Simulation summary

crystal, space group, case, theory, remark, result
hexagonal molybdenum phosphide, P-6m2, "freestanding 0.65-nm-thick (11-20)-oriented thin film, 4 atomic layers thick, top surface covered by an ordered chlorine overlayer at 5.6 atoms nm⁻²", PBEsol on rescaled r²SCAN geometries, this method missed its lab check on elements' work functions, work function Φ averaged over both faces 4.79 eV
PtAl2, Fm-3m, "free-standing 1.05 nm diameter [110] nanowire, 21 atoms per repeat, as Al14Pt7", PBEsol on rescaled r²SCAN geometries, this method missed its lab check on elements' work functions; partly reconstructed from the ideal cut, WF 4.28 eV
cubic purple plague, Fm-3m, "freestanding 0.5-nm-thick (100)-oriented thin film, 3-layer slab, Al-terminated on both sides", RPBE on rescaled r²SCAN geometries, this method missed its lab check on elements' work functions, WF 4.16 eV
ZrSi2, Cmcm, "free-standing 0.84 nm diameter [001] nanowire, 12 atoms per repeat, as Zr4Si8", RPBE on rescaled r²SCAN geometries, this method missed its lab check on elements' work functions, WF 3.86 eV
"S-covered Cu(100) at a coverage of 11.8 S atoms/nm², starting from the clean surface", -, lateral cell area of 1.01 nm², rev-vdW-DF2//r²SCAN+rVV10, "a rebuilt layer, which a real surface needn't reach; r2SCAN+rVV10 missed its lab check on level shifts", work function (WF) 5.45 eV; change in work function from the unmodified surface 0.70 eV
"Br-covered Mo(211) at a coverage of 16.5 Br atoms/nm², starting from the clean surface", -, lateral cell area of 0.97 nm², RPBE//r²SCAN+rVV10, "a rebuilt layer, which a real surface needn't reach; r2SCAN+rVV10 missed its lab check on level shifts; r2SCAN+rVV10's magnetism here may be an artefact", work function (WF) 5.29 eV; change in work function from the unmodified surface 1.36 eV
cubic triniobium aluminide, Pm-3n, "freestanding nanowire (growth direction [110], diameter 0.86 nm), modeled as a periodic Al6Nb18 cell of 24 atoms", RPBE on rescaled r²SCAN geometries, this method missed its lab check on elements' work functions, WF 3.32 eV
orthorhombic rhodium silicide, Pnma, "freestanding 1.91-nm-thick (001)-oriented thin film, atomic layers: 24, termination: Si on Rh (both surfaces), as-cut outer layer spacing: 0.93 Å", r²SCAN, this method missed its lab check on elements' work functions, WF 4.80 eV
tetragonal Al3Hf, I4/mmm, "freestanding 1.88-nm-thick (101)-oriented thin film, Al3Ti-type (D022), 21 atomic planes, Al termination on both sides, truncated 0.90 Å above the next Al layer", PBEsol on rescaled r²SCAN geometries, this method missed its lab check on elements' work functions; partly reconstructed from the ideal cut, WF 4.16 eV
orthorhombic Cu3Al, Pmmn, "freestanding nanowire (growth direction [001], diameter 0.98 nm), a shorter than b, 28 atoms per repeat, as Al7Cu21", PBEsol on rescaled r²SCAN geometries, this method missed its lab check on elements' work functions, WF 4.50 eV
adlayer of iPr-amd on Al-terminated Ni2Al3(10-11), -, "1.93 nm² cell, iPr-amd: N,N'-diisopropylacetamidinate", rev-vdW-DF2, -, "work function Φ at 0.5 nm⁻² 3.29 eV; adsorbate Bader charge, averaged over the adlayer, at 0.5 adsorbates/nm² -1.05 e; work function Φ at 1.0 nm⁻² 2.87 eV; adsorbate Bader charge, averaged over the adlayer, at 1.0 adsorbates/nm² -1.07 e; work function Φ at 1.6 nm⁻² 2.60 eV; adsorbate Bader charge, averaged over the adlayer, at 1.6 adsorbates/nm² -1.09 e"
RuAl, Pm-3m, "free-standing 1.83 nm diameter [110] nanowire, 84 atoms per repeat, as Al42Ru42", RPBE on rescaled r²SCAN geometries, this method missed its lab check on elements' work functions, WF 4.22 eV
W2N, I41/amd, "free-standing 0.79 nm thick (001) film, 12 atomic layers, both faces W-terminated and cut 0.14 Å above the next N layer", r²SCAN, this method missed its lab check on elements' work functions, WF 3.77 eV
Cu2Al3, P-3m1, "free-standing 1.14 nm thick (10-10) film, 10 atomic layers, both faces Al-terminated", RPBE on rescaled r²SCAN geometries, this method missed its lab check on elements' work functions, WF 4.30 eV
trigonal Pt2Al3, P-3m1, "freestanding 3.11-nm-thick (0001)-oriented thin film, atomic layers: 30, termination: Al on Pt (both surfaces), as-cut outer layer spacing: 0.97 Å", PBEsol on rescaled r²SCAN geometries, this method missed its lab check on elements' work functions, WF 4.30 eV
"initially bare NiSi(010), in the setting Pnma, whose b is the shortest axis, after adsorbing 3.5 O per nm²", -, 1.13 nm² cell, rev-vdW-DF2//r²SCAN+rVV10, "a rebuilt layer, which a real surface needn't reach; the starting surface has a lower form", work function (WF) 5.28 eV; change in work function from the unmodified surface 0.41 eV
tetragonal Ru2Al3, I4/mmm, "freestanding 1.43-nm-thick (001)-oriented thin film, atomic layers: 10, termination: Al on Ru (both surfaces), as-cut outer layer spacing: 1.26 Å", PBEsol on rescaled r²SCAN geometries, this method missed its lab check on elements' work functions, WF 3.35 eV